Simulation summary

Q: What does an optimally tuned hybrid with spin-orbit coupling give for cubic ZrW2O8 (P2_13) (on the r2SCAN structure)?
A: The theoretical direct band gap is 6.30 eV.
When ZrW2O8 (P213) is measured, the band gap is 4.0 eV (powder).

Task: estimate the DFT-HSE06 result for ZrSe3 (P21/m) (on the r2SCAN+rVV10 structure).
Answer: theoretical direct band gap 1.38 eV

Task: estimate the r²SCANh result for F3 Sb1 (Ama2).
Answer: theoretical direct band gap 6.28 eV

Task: estimate the HSE06 with spin-orbit coupling result for delta-CsPbI3 (Pnma) (on the r2SCAN+rVV10 structure).
Answer: theoretical direct band gap 2.53 eV